Calculations on an N atom (in C16H42N4Zr; bonded to 2 C and Zr; one of 2 alike) of reacted Zr(NEt2)4 (turned into C16H42N4Zr (with H2 from the slab, on O)) on α-cristobalite SiO2(101) slab with single (Q3) silanols at a coverage of 4.9 nm⁻² (at a coverage of 0.61/nm²) with r2SCAN ΔSCF on r2SCAN+rVV10 geometries (remark: not checked against measurements; other products may be lower) yield a core-level N 1s binding-energy shift (relative to N bonded to 2 C and Zr in gaseous Zr(NEt2)4) of 0.88 eV, an initial-state part of the N 1s shift (relative to N bonded to 2 C and Zr in gaseous Zr(NEt2)4) of 1.50 eV and a final-state (screening) part of the N 1s shift (relative to N bonded to 2 C and Zr in gaseous Zr(NEt2)4) of -0.62 eV.